formula  case  functional  remark  ¹⁷O quadrupole coupling constant (C_Q) [MHz]
InGaZnO4 quenched into the amorphous state at 3 K ps⁻¹  O atom (bonded to 4 In; to 4 In and 1 Zn without the defect; 2.61 Å from the defect) at an O vacancy holding one H (charge +1; as H on metal; the missing O was bonded to 2 In and 1 Ga; nearest metals Ga at 1.9 Å, In at 2.0 Å, In at 2.4 Å, Ga at 3.3 Å and Zn at 3.4 Å)  HSE06 on r2SCAN geometries  such values missed their lab check; a learned potential made the glass  3.14